Formula  Space group  Case  Theory  Remark  Result
N1 Ti1  Fm-3m, cubic  close-packed A-type step (square microfacet) on the Ti-terminated (111) surface, single-layer unreconstructed step on the (223) vicinal, terrace width 12.0 Å, second most stable termination in PBEsol at mid-range chemical potentials, lowest-CN site Ti (CN = 3), ΔN_N = +0.33 per period relative to the stoichiometric crystal and terraces  LDA on rescaled PBEsol geometries  the same calculation in r2SCAN+rVV10 missed its lab check; the unreconstructed terrace may be unstable against steps  step formation energy per period at chemical potentials midway between the elemental limits -401 meV; step line energy at the midpoint of the chemical potential range bounded by the pure elements -135.5 meV/Å; step formation energy per period in the Ti-rich limit (μ_Ti of pure Ti) 325 meV; step formation energy per period in the N-rich limit (μ_N of pure N) -1127 meV
W  Im-3m, cubic  [-111]-oriented step edge on the (211) face, vicinal model: unreconstructed (734), single-height steps, terrace width = 15.6 Å  RPBE on rescaled PBEsol geometries  the same calculation in r2SCAN+rVV10 missed its lab check; not converged with the slab's thickness or the k-mesh  E$_{step}$ per period along the step 175 meV; ledge energy per unit length 63.1 meV/Å